Simulation summary

## ZB GaAs, B-on-Ga substitution neighboring an As antisite on the Ga site, lowest formation energy configuration for each q
HSE06 results
transition level above valence band (+1/0): 0.74 eV
pressure coefficient of the transition level's height above the valence band (+1/0): 8 meV/GPa
pressure coefficient of the transition level's depth below the conduction band (+1/0): 109 meV/GPa

## wurtzite AlN (P63mc), Ca on Al's site next to Si on Al's site, in its lowest form at each charge
DD-r²SCAN results
remark: not checked against measurements
transition level above valence band (+1/0): 1.22 eV
pressure coefficient of the transition level's height above the valence band (+1/0): 1 meV/GPa
pressure coefficient of the transition level's depth below the conduction band (+1/0): 43 meV/GPa

## monoclinic HfO$_2$ (P2$_1$/c), Cu at an interstitial site neighboring a Sc-on-Hf substitution, total magnetic moment 1 μB for q = -1 and 0 μB for q = -2
HISS results
remark: one charge is never the lowest (negative U); this method missed its lab check
transition level above valence band (-1/-2): 5.65 eV
transition level below conduction band (-1/-2): 0.93 eV

## zircon-type ZrSiO$_4$, Co at an interstitial site
HSE06 results
remark: a lower state may be missing; less sure for a partly filled d or f shell; the host's gap may be too narrow; this method missed its lab check
transition level above valence band (+3/+2): 1.11 eV
transition level below conduction band (+3/+2): 5.35 eV
transition level above valence band (+2/+1): 3.13 eV
transition level below conduction band (+2/+1): 3.33 eV
transition level above valence band (+1/0): 5.62 eV
transition level below conduction band (+1/0): 0.84 eV